Computed values

* the reaction N2H4* → 2 NH2* on Ru(0001) precovered with 1.3 (EtCp) per nm², 1.59 nm² cell: optB88-vdW//rev-vdW-DF2 (remark: not checked against measurements) reaction energy for separately adsorbed reactants and products -1.73 eV